Formula  Space group  Functional  Lowest optical phonon at the zone centre (negative if imaginary) [cm⁻¹]
Y2SiTe  No. 141  MACE-MPA-0 (machine-learned potential)  65.55